DFT results

formula	case	functional	remark	result
baddeleyite (zirconium dioxide)	Y–Nb defect pair (Y_Zr–Nb_Zr), charge -1, spin 1/2, about C1 symmetry, nucleus: Y with 7 O at 2.18 to 2.37 Å, part of the defect, 3.33 Å from the atom with the most spin	r2SCAN on HSE06 geometries	hardly checked against measurements for such a metal; the isotropic part lacks core polarization	isotropic ⁸⁹Y hyperfine coupling a -1.13 MHz; axial ⁸⁹Y hyperfine coupling b (A∥ = a + 2b) -0.15 MHz
CHOH/Ir(111) precovered with hfac at a density of 1.9 nm⁻²	1.61 nm² cell, hfac: hexafluoroacetylacetonate	r2SCAN+rVV10//rev-vdW-DF2	the same calculation in rev-vdW-DF2 missed its lab check on clean surfaces; the clean surface's cell may differ in width	change in adsorption energy from the clean surface (positive if weaker) -0.21 eV